Computed values

HfSb2ScTi2 (space group I4mm, No. 107) by r2SCAN+SOC => DOS within ~0.2 eV of E_F 0.743 states/eV per atom
C3N4Zr8 (space group C2/m, No. 12), N_i×, 30-site supercell by HSE06 => DOS within ~0.4 eV of E_F 0.234 states/eV per atom
Ni5Sb2 (space group P-1) by optB86b-vdW => DOS within ~0.4 eV of E_F 0.748 states/eV per atom
Ta4N3 (space group Fmmm) by HSEsol => DOS within ~0.4 eV of E_F 0.255 states/eV per atom
PtCu4Ni2 (space group P-1) by N12 (remark: doubtful: it includes the strain energy of another functional's geometry) => PtNi6–PtCu6 mixing energy (R-3 endmembers as reference) 2.859 meV atom⁻¹
Cu3Mg2Pd3 (space group Pmmm, No. 47) by r2SCAN => lattice constant a 3.904 angstrom, lattice parameter b 4.010 angstrom, c-axis lattice parameter 7.119 angstrom
LaOSe2V (space group C2/m, No. 12) by HSE06 => largest atomic spin magnetic moment 1.939 Bohr magnetons
ScFe2SnO6 (space group R3) by r2SCAN+rVV10 => DOS within ~0.4 eV of E_F 0.433 states/eV per atom, spin polarisation near the Fermi level -33.50 %, largest atomic spin magnetic moment 3.791 Bohr magnetons
As2HfMg(11-20) surface (space group R-3m, No. 166), t_film = 11.4 Å by HSE06 => CBM depth below vacuum 4.24 eV
ReS8VW2 (space group Imm2, No. 44), H_i×, relative to the pure elements, supercell of 24 atoms by PBEsol (remark: doubtful: it includes the strain energy of another functional's geometry) => defect formation energy 1.25 eV
Ba2CuO6U(100) surface (space group I4/m, No. 87), t_film = 5.7 Å by HISS => theoretical VBM–CBM gap 3.66 eV
NiAs-type MgTe (space group P6_3/mmc, No. 194), P_Mg, on 1 of 24 sublattice sites by vdW-DF2 (remark: doubtful: the cell isn't fully relaxed) => theoretical largest gap near E_F 0.942 eV, theoretical HOMO-LUMO gap 0.000 eV; vs experiment: undoped MgTe (phase not stated): band gap = 3.5 eV (approximate value)
CdPb2SeTe2(110) surface (space group C2/m, No. 12), t_film = 12.5 Å by TPSS => CBM depth below vacuum 3.65 eV
Ga3Mo (space group P4_2/mnm, No. 136), H_i×, supercell of 32 atoms, under gallium-rich conditions by HSE06 (remark: doubtful: it includes the strain energy of another functional's geometry) => defect formation energy 0.31 eV
AuBaBiPtSb(100) surface (space group P2_1/m, No. 11), t_film = 9.8 Å by r2SCAN+SOC => DOS within ~0.2 eV of E_F 0.408 states/eV per atom
Co5MnTi4 (space group P4/mmm, No. 123) by SevenNet-0 (machine-learned potential) => C44 47.02 GPa, Poisson's ratio (Hill) 0.398, v_L (polycrystal) 4.937 km s⁻¹, polycrystalline transverse sound velocity 2.032 km s⁻¹, Debye temperature from elastic constants 292.1 K